Simulation summary

With MACE-MPA-0+D3(BJ) (machine-learned potential), we obtain for Rb2InBiI6 (No. 146) (pressurized to 1 GPa) (remark: doubtful: it relaxed to a cell whose proportions differ from the given one's by over 8%) a lowest optical phonon at the zone centre (negative if imaginary) of 20.92 cm⁻¹. With DFT-PBEsol, we obtain for Ca3Al4Ga2 (No. 189) a lowest optical phonon at the zone centre (negative if imaginary) of 120.2 cm⁻¹, a resistivity from phonons at 300 K (in the basal plane) of 35.80 μΩ cm, a resistivity from phonons at 300 K (along c) of 26.28 μΩ cm, an electron-phonon coupling constant λ of 0.290 and an electrons' mean free path at 300 K of 8.472 nm.